Simulation summary

Compound & Space group & System & Theory & Remark & Result & measured \\
\hline
Ba3OSe2 & P-3m1 & - & SevenNet-0 (machine-learned potential) & - & elastic constant C11 53.78 GPa; elastic constant C12 50.53 GPa; elastic constant C13 29.10 GPa; elastic constant C33 55.51 GPa; elastic constant C44 20.91 GPa & - \\
Hg3Zn2S5 & Imm2 & - & PET-MAD-S 1.6 (machine-learned potential) & - & cell volume per atom 23.3 A^3/atom & - \\
K2AuH5 & I4mm & - & PBEsol+SOC & - & average electron effective mass 0.76 m_e & - \\
TaGe2 & P4/nmm & - & DFT-PBEsol & - & ρλ product along [001] 47.45 10⁻¹⁶ Ω m² & - \\
MgGaAlSeS2Te & P1 & -1.6% biaxial strain parallel to (001) & PET-OMat-S+D3(BJ) (machine-learned potential) & - & E_strain 1.802 meV/atom; ⟨σ_∥⟩ (tension positive) -0.731 GPa & - \\
SnPt3O8 & C2/m & - & DFT-r2SCAN & - & mean nearest-neighbour (NN) distance of platinum for a coordination number of 6 2.018 angstrom; mean nearest-neighbour (NN) distance of tin for a coordination number of 6 2.049 angstrom & - \\
Ac4Se3SBr4 & I-42m & - & DFT-PBEsol & - & average electron effective mass 0.54 m_e & - \\
Ba2PI & R3m & - & DFT-PBEsol & - & K_0 28 GPa & - \\
ScSe & P6_3/mmc & using the ScTe cell parameters & DFT-r2SCAN & - & average DOS within approximately ±0.2 eV of the Fermi level 0.823 states/eV per atom; ⟨v_F⟩ 2.967 10⁵ m/s & - \\
MgHfNi2 & Fm-3m & - & DFT-r2SCAN & - & cell volume per atom 14.6 A^3/atom & - \\
BaCuZnGa2 & I-4m2 & - & r²SCAN+SOC & - & formation energy per atom -0.31 eV/atom & - \\
Ba3Au2Zn2As4 & P-3m1 & +1.5% uniaxial strain along [1-100] & DFT-HSE06 & - & computed band gap 0.16 eV & - \\
CoAl & P2_13 & - & DFT-HSE06 & - & computed band gap 0.46 eV & CoAl (Pm-3m): band gap = 0 eV (metallic, no gap) \\
Ca4AsTe2Cl & I4/mmm & - & DFT-HSE06 & - & computed E_g^dir 2.352 eV & - \\
Y2ScGaN & P4/mmm & - & DFT-r2SCAN & - & ρλ product along [001] 21.23 10⁻¹⁶ Ω m² & - \\
Ga3Al2AsSb4 & R3m & -1.6% uniaxial strain parallel to [0001] & DFT (LDA) & - & average DOS within approximately ±0.2 eV of the Fermi level 0.049 states/eV per atom & - \\
Sr2CoAuN & P4/mmm & - & DFT-PBEsol & - & formation energy per atom -0.63 eV/atom & - \\
Zr2Te3SeCl4 & Cm & - & HSE12 & - & computed band gap 1.16 eV & - \\
CuInC4N4 & P-43m & - & DFT-PBEsol & - & computed band gap 3.26 eV & - \\
Lu3Zn2Ga & P4/mmm & - & DFT-PBEsol & - & softest optical mode frequency at q = 0 (negative if unstable) 69.44 1/cm; phonon-limited basal-plane resistivity at room temperature 33.03 μΩ·cm; c-axis electron-phonon resistivity at room temperature 37.08 μΩ·cm; dimensionless electron–phonon coupling λ_el-ph 0.408; electron mean free path at room temperature 4.581 nm & - \\
half-Heusler MgPtSb & F-43m & - & DFT-PBEsol & without LO-TO splitting & highest optical phonon frequency at Γ 240 1/cm & - \\
NaBiHf2O6 & Imm2 & uniaxial strain ∥ [001]: +2%, transverse dimensions constant & DFT-r2SCAN & without LO-TO splitting & highest optical phonon frequency at Γ 788 1/cm & - \\
MgAl2S4 & P-42m & - & DFT-r2SCAN & - & one-third of the trace of the high-frequency dielectric tensor 4.191; long-wavelength refractive index n_∞ averaged over polarisation directions 2.047; double refraction (n_e − n_o) -0.070 & - \\
Cs2BaCd2Se4 & C2/m & +1.2% uniaxial strain parallel to [100] & DFT-r2SCAN & - & E_strain 0.636 meV/atom; σ_uniaxial (tensile > 0) 0.468 GPa & - \\